Simulation summary

When a bismuth atom occupying a germanium lattice site in Mg2GeO4 (magnesium orthogermanate) (Imma) (12.5% Bi) is calculated with PBEsol, the total magnetization of the cell is 0.926 μ_B and the maximum spin magnetic moment on a single atom is 0.152 μ_B.
We ran AM05 on the (010) surface plane of Co1 Ge2 Ni1 (Pmn2_1) (10.6 Å film) (remark: doubtful: it includes the strain energy of another functional's geometry) and found that its specific surface energy is 2.48 J/m^2.
When a film with its surfaces parallel to the (010) planes of Cd4 Mg1 Se5 (about 9 Å thick ({110} on the underlying cubic axes)) is calculated with HSE06, the IP is 6.42 eV.
We ran PBEsol on P substituting for S (site 5 of 5) in Cd3Zn2S5 (R3m) (5% P) and found that its lattice constant a is 3.973 Å, its c-axis length is 49.17 Å, its mean dopant–neighbour distance over the 4 closest atoms is 2.372 Å and its relative variation of the volume per atom is -0.091 %.
When Pt1 Te1 (R-3m) is calculated with rVV10, the DOS within ~0.4 eV of EF is 0.499 states/eV per atom.
We ran r2SCAN on a vanadium atom occupying a titanium lattice site (site 2 of 2) in Ir3 Rh3 Ti2 (P-6m2) (1 in 6) and found that its lattice constant a is 5.455 Å, its c-axis length is 4.366 Å, its mean dopant–neighbour distance over the 12 closest atoms is 2.695 Å and its relative variation of the volume per atom is -0.680 %.
We ran r²SCAN+D3(BJ) on a bismuth atom occupying a selenium lattice site (next to 3 Pt) in Pt1 S8 Se2 Sn4 (P3m1) (1 in 6) and found that its substitution energy is 1.00 eV.
We ran r2SCAN on Ni1 Sb3 Ti5 (P6_3/mcm) and found that its lattice constant a is 8.150 Å and its c-axis length is 5.427 Å.